DFT results

In experiments on VO2 (P21/c), the work function is 4.81 eV. When the (100) facet of vanadium dioxide (VO$_{2}$) (space group I4/m, tetragonal) (5.0-Å-thick slab) is calculated with DFT-LDA, the electron work function is 5.51 eV.
We ran GGA-PBEsol on the (10$\bar{1}$1) facet of Sn$_{12}$CuAu$_{6}$ (space group R$\bar{3}$, rhombohedral) (7.7-Å-thick slab) and found that its electron work function is 4.24 eV.
When the (100) facet of SnPd$_{2}$La$_{2}$ (space group P4/mbm, tetragonal) (11.7-Å-thick slab) is calculated with HSE, the electron work function is 2.54 eV.
When the (101) surface of Ti4IrRh (space group P4/mmm) (5.8 Å film) is calculated with GGA-PBEsol, the electron work function is 3.32 eV.